First-principles data

compound  symmetry  case  method  calculated Eg [eV]  experiment
SiGe  Ama2  uniaxial [100] strain of +0.8%  PBE0  1.64  Si0.5Ge0.5 (alloy, amorphous): optical gap 1.45 eV (film, hydrogenated a-Si,Ge:H, about 50 at.% Ge, glow discharge, Tauc plot)